Computed values

| Compound | Space group | Method | Remark | Energy of mixing from InP and InBi in the F-43m structure [meV/atom] |
|---|---|---|---|---|
| In₈Bi₃P₅ | I-4m2 | HSE06 | doubtful: it includes the strain energy of another functional's geometry | 93.15 |
| In4BiP3 | P-43m | BLYP | - | 66.90 |